When CsLuBeTe3 (Cmcm) is calculated with r2SCAN+rVV10, the theoretical EP at the smallest direct gap is 0.23 eV and the theoretical offset of the absorption edge above Eg is 0.13 eV.